a free-standing (011) film of 8 cation layers cut from polar orthorhombic (Pca21) Hf0.5Zr0.5O2 (polar axis c, Hf and Zr in alternate planes, with 1 HCl taken up on each face per 37 Å² cell) was studied in r²SCAN+rVV10 (remark: not checked against measurements; it may have no barrier to the lower form; only metastable), where its effective coordination number in cation layer 7, counted from the positively polarized surface equals 6.3 and its effective coordination number in cation layer 8, counted from the positively polarized surface equals 5.8. The reaction O-H* + MoO2Cl2 → O-MoO2Cl* + HCl at a full inhibitor layer of butylphosphonic acid (bound by BuPO3H2 + OH* → PC4H10O3* + H2O; 3.4 per nm²) on amorphous SiO2 with 4.1 OH per nm² (1.45 nm² cell, gas at 10 Pa) was studied in transition-state theory on optB88-vdW//r²SCAN+rVV10 (remark: not checked against measurements; an unconfirmed saddle; one patch of a glass that a learned potential made; the slab has a lower form; with estimated vibrations), where its log10(k/s⁻¹) from the adsorbed state at 400 °C equals -2.3. Re on Sn's site in alpha-SnO was studied in DD-RSH-CAM, where its minimum Re–O interatomic distance in charge state +1 equals 1.99 angstrom, its rhenium displacement from the lattice site in the +1 charge state equals 0.65 angstrom, its minimum Re–O interatomic distance in charge state 0 equals 2.00 angstrom and its rhenium displacement from the lattice site in the 0 charge state equals 0.68 angstrom. dissociative electron attachment to gas-phase InOBr yielding InO⁻ + Br was studied in PBE0-D3(BJ)//ωB97X-D3(BJ) (remark: not checked against measurements), where its thermochemical threshold Eth(0 K) equals 0.63 eV. Within rev-vdW-DF2, CCCCC adsorbed on Ni/Si-terminated NiSi(111) (remark: the surface itself rearranges) is found to have a net atoms-in-molecules (AIM) charge of the adsorbate of -4.72 e, a ΔΦ (after minus before adsorption) at one adsorbate per 1.16 nm² of -0.06 eV and an ω_max of the adsorbate (harmonic) of 1264 cm^-1. Within r2SCAN, an O atom (bonded to 4 In; 3.97 Å from the defect) (the lower in coupling of 2 such) at an O vacancy (charge +2; the missing O was bonded to 4 In; nearest metals In at 2.1 Å, In at 2.2 Å, In at 2.3 Å, In at 2.3 Å and In at 3.4 Å) in amorphous oxide of In and Zn in the atomic ratio 5:1 (remark: such values missed their lab check; a learned potential made the glass; includes a lasting rearrangement of the glass) is found to have a ¹⁷O quadrupole coupling C_Q (eQV_zz/h) of -1.03 MHz and a quadrupole asymmetry parameter η of 0.39. the gas-phase ion-pair formation e⁻ + ScHEt2 → ScHEt⁺ + C2H5⁻ + e⁻ was studied in PBE0-D3(BJ)//ωB97X-D3(BJ) (remark: not checked against measurements), where its thermochemical threshold Eth(0 K) equals 9.02 eV. The reaction B-O + NH3 → B-NH2 + H-O of one molecule with one B-O bond in Si28B6P4O75 model of BPSG with three B and two P for every 14 Si (at one 1.38 Å bond picked for a low transition state, with the attacked B bonded to 3 O, and the leaving O to 1 B and 1 P at an angle of 140° to the bond, in the product) was studied in r²SCAN+rVV10 (remark: the glass is a bond-switching model; other bonds change too), where its q_Bader(attacked B) equals 2.38 e, its net Bader charge on the departing O equals -1.46 e, its atoms-in-molecules (AIM) net charge of the molecule's nitrogen equals -1.65 e and its Bader charge on the transferred H atom equals 0.71 e. Within RPBE-D3//r²SCAN+rVV10, MeSO3H adsorbed on amorphous Si3N4 with 4.3 NH2 and 4.3 NH per nm² (coverage 0.86 per nm², reacted: split into CH3SO3 (on Si) and H (on N), 1 O-H bond opened) (remark: not checked against measurements; one small patch, and a learned potential made the glass; the surface is metastable, as it has a lower form; other products may be lower) is found to have a reactive adsorption energy from the gas (negative if exothermic) of -2.00 eV. Within r²SCAN+rVV10, a Cl atom (bonded to B) of intact adsorbed BCl3 on clean (110)-oriented RuAl surface (areal coverage of 1.00 per square nanometer) (remark: at best metastable, as a reacted form is lower) is found to have a d(Cl–B) of 1.73 angstrom and a height relative to the topmost heavy atom of the surface before adsorption of 5.2 angstrom. Within PBE0-D3(BJ)//ωB97X-D3(BJ), gaseous EtPO3H2 (name: ethylphosphonic acid) (remark: not checked against measurements) is found to have an AIE of 9.89 eV. Within HSE06 on r²SCAN geometries, a Zn atom (bonded to 5 O at 1.95 to 2.31 Å) in a-InGaZnO4 model prepared by cooling at 3 K/ps (non-defective cell, melt-quench realization 5) (remark: such values missed their lab check; a learned potential made the glass) is found to have a nuclear quadrupole coupling constant C_Q of ⁶⁷Zn of -15.8 MHz.